DFT results

crystal  symmetry  system  method  remark  base-10 logarithm of the solid solubility of fluorine at 100 °C in atoms per matrix atom  base-10 logarithm of the solid solubility of fluorine at 400 °C in atoms per matrix atom  base-10 logarithm of the solid solubility of fluorine at 800 °C in atoms per matrix atom
hexagonal osmium  P6₃/mmc, #194  Fᵢ center, at 1 bar F₂, assuming no compound formation  PBEsol on rescaled r²SCAN geometries  not checked against measurements  -76.6  -44.5  -29.6